First-principles data

Li4PbCu3F12 in Im-3 by r²SCAN => valence band effective density of states Nv at 300 K 6.3e+19 per cm³, ΔE to next VB (same spin) 0.13 eV, absolute energy difference between the majority- and minority-spin VBMs 0.41 eV